Task: estimate the PBE0 result for tetragonal HfSnO4 in P4/mmm.
Answer: theoretical energy gap 3.03 eV

Q: What does LDA give for tetragonal CdSn2O3 in P4/nmm?
A: The theoretical energy gap is 0.00 eV.